| formula | symmetry | functional | computed E_gap with SO coupling [eV] |
|---|---|---|---|
| LaPt4Al3 | R-3m | r2SCAN | 0.00 |
| thallium gallium tin selenide (TlGaSnSe3) | Cmcm | r2SCAN+rVV10 | 0.00 |
| hafnium manganese arsenide (HfMnAs2) | P-3m1 | r2SCAN | 0.00 |
| SnAsTe3 | P21/m | HSE06 | 0.00 |
| scandium iron tin silicide (Sc2FeSnSi) | C2/m | r2SCAN | 0.00 |
| manganese cobalt tin boride (Mn2Co5SnB2) | P4/mbm | r2SCAN | 0.00 |
| manganese tin bromide (Mn5SnBr12) | C2/m | r2SCAN+U+rVV10 | 2.94 |
| Ba-Pd-Sn compound BaPdSn6 | P4/mmm | r2SCAN | 0.00 |
| LaInBi3 | P21/m | r2SCAN+rVV10 | 0.00 |
| ordered RuI2.5Cl0.5 | Amm2 | r2SCAN+rVV10 | 0.07 |
| Pt-Au compound Pt2Au3 | R-3m | r2SCAN | 0.00 |
| Zr5PtZn4 | P4/mmm | r2SCAN | 0.00 |
| NaCmCl4 | P-1 | r2SCAN+rVV10 | 3.60 |
| calcium indium antimonide (Ca5In2Sb) | I4/mcm | r2SCAN | 0.00 |
| In3SbTe2 (IST) | P-3m1 | HSE06 | 0.00 |
| lanthanum iridium gallium phosphide (LaIr2GaP) | P4/nmm | r2SCAN | 0.00 |